rhombohedral BaTl$_2$Se$_2$O$_8$ in R$\bar{3}$m (under +1.8% shear between [0001] and [11$\bar{2}$0]) was studied in r2SCAN (remark: doubtful), where its harmonic average of the effective mass of holes over crystal directions equals 2.314 m₀.
Ga5Al3As8 in R3m (R3m order with 12% unlike pairs) was studied in HSE06, where its calculated smallest direct gap equals 1.737 eV and its total energy with respect to the R3m configuration with 38% unlike-atom pairs equals -1.206 meV/atom.
cubic Pd$_2$MnGa in Fm$\bar{3}$m (using the Co$_2$MnGa cell parameters) was studied in MACE-MPA-0 (machine-learned potential), where its elastic constant C$_{11}$ equals 387.9 GPa, its elastic constant C$_{12}$ equals 391.3 GPa and its elastic constant C$_{44}$ equals 189.8 GPa.
Within HSE06, AsGaO2S in P4mm is found to have a cell volume per atom of 14.1 Å³/atom.